Simulation summary

scission of surface-bound CCCCC into surface-bound CCCC and a carbon adatom on Mo(110); RPBE//rev-vdW-DF2; activation barrier from the adsorbed reactant: 0.85 eV
dissociation of adsorbed CFCOH into adsorbed CFCO and H on Ru(0001); RPBE//rev-vdW-DF2; activation barrier from the adsorbed reactant: 1.26 eV; energy of the transition state relative to the gas-phase reactant: -2.30 eV